Calculated properties

Au₂MoTi₂ (space group I4/mmm); r2SCAN meta-GGA; volumetric mass density 11.83 g/cm³; energy relative to competing phases -4 meV/atom; cohesive energy Ec 4.77 eV atom⁻¹; DOS at EF 0.67 per eV per atom
CsLa2PS2 (space group P63/mmc), (0001) surface; band alignment in G0W0 (on r2SCAN's bands); G0W0 ionization potential 2.09 eV; electron affinity χ of the lowest-energy surface from G_0W_0 0.15 eV
TcSn₅HfCd₅Ag₁₂Te₁₂Se₁₂ (space group C2); r2SCAN+rVV10; total magnetic moment per atom 0.0 μ_B/atom
HfOSe (space group P2₁3); r2SCAN meta-GGA; calculated VBM–CBM gap 2.8 eV
Mo2NiB4 (space group Immm); r2SCAN meta-GGA (remark: the magnetic order is undecided); total magnetic moment per atom 0.1 μ_B/atom
NaCoTiO4 (space group P21/m); r2SCAN meta-GGA; volume per atom 11 Å³/atom
Sn₂Nb₂C (space group R-3m); r2SCAN+rVV10; formation energy per atom -0.3 eV atom⁻¹
half-Heusler MgAuSn (space group F-43m); r2SCAN meta-GGA; total magnetic moment per atom 0.0 μ_B/atom
BiAsTe3 (space group C2/m); r2SCAN+rVV10; volume per atom 32 Å³/atom
LiBS2 (space group I-42d); r2SCAN meta-GGA; volume per atom 15 Å³/atom
Cu₃Sr₄Sb₄S₁₂ (101) surface (space group P1); r2SCAN+rVV10; surface energy 0.6 J/m2
In₂Mn₃Cl₈ (space group P6₃/mmc); r2SCAN+rVV10; max. atomic moment 4.42 μB; saturation magnetic polarisation Js 0.00 T; magnetic energy difference ΔE = E_other − EFM (lowest-energy other order) -4 meV per magnetic atom
CaNi7O14 (space group P-3); r2SCAN+U+rVV10; G 44 GPa; Young's modulus of elasticity 111 GPa
barium cyanamide (space group R-3m); HSE06 hybrid DFT; calculated VBM–CBM gap 4.0 eV
yttrium carbodiimide (space group C2/m); HSE06 hybrid DFT; calculated smallest direct gap 3.77 eV
GaSeBr (space group P3m1); r2SCAN+D4; volumetric mass density 4.60 g/cm³; energy relative to competing phases 14 meV/atom [expt.: GaSeBr (phase not stated): density 3.96 g/cm³]
Cs2S6O19 (space group P-1); HSE06 hybrid DFT; calculated VBM–CBM gap 6.9 eV
ordered Sr₀.₂₅Ca₀.₇₅HfO₃ (space group R3); a switching path (energies and Berry phases in r2SCAN); intrinsic ferroelectric switching field Esw 4.4 MV/cm
GaCuPd₂ (112) surface (space group I4/mmm), sites: 1; RPA, on RPBE's structures; ΔE_H* (RPA) -0.34 eV
NiCu2Al3 (space group P-3m1), temperature: 1000; PET-MAD, by classical dynamics; average linear CTE (300–1000 K, MD with a universal MLIP) 19.4 ppm/°C
lithium aluminum telluride (010) surface (space group Pna2₁), against: water; HSE06, as a correction to r2SCAN+rVV10; HSE06 ionization potential 6.15 eV; depth of the HSE06 conduction band minimum below the vacuum level 3.02 eV
ordered K₀.₂₅Na₀.₇₅Ni₂CoO₄ (space group Cmmm); r2SCAN+U+rVV10; volume per atom 9 Å³/atom
Na4P2Se6 (space group P21/c); r2SCAN+rVV10; G 8 GPa; Young's modulus of elasticity 21 GPa
Mo₃ON (space group P-3m1); r2SCAN meta-GGA; volume per atom 12 Å³/atom
WBa₃Rb₅Sb₃O₁₆ (space group P1); r2SCAN meta-GGA; volume per atom 20 Å³/atom
LaSb₃O₁₄P₂ (space group R-3m); r2SCAN+rVV10; volume per atom 14 Å³/atom
Zn₃₂CuSe₃₂ (01-12) surface (space group R3m); PET-MAD, on structures that it relaxed and DFT didn't (remark: on the first side of (01−12), next to Cu); energy barrier for dissociating gaseous CH₄ on the surface from a machine learning force field (MLFF), with structures optimised by the same model 1.22 eV; dissociation barrier of adsorbed CH₄ (MLIP, on MLIP-relaxed structures) 1.51 eV; energy of the CH₄ dissociation transition state, optimised and evaluated with a machine-learned interatomic potential 1.22 eV
Y₇CmB₁₆ (space group P6/mmm); r2SCAN meta-GGA; calculated VBM–CBM gap 0.0 eV
HgCd6Te7 (space group R3); DD-r2SCANH with spin-orbit coupling; DD-r2SCANH minimum direct gap minus fundamental gap 0.00 eV
Al₃CuO₆ (space group P-1); r2SCAN meta-GGA; volume per atom 9 Å³/atom
W3TeS5 (space group P31m); HSE06 hybrid DFT; calculated smallest direct gap 1.18 eV; calculated band gap including spin-orbit coupling 1.12 eV
AlMgGd₂CaSi₃O₁₁N (space group F222); r2SCAN meta-GGA; K0 167 GPa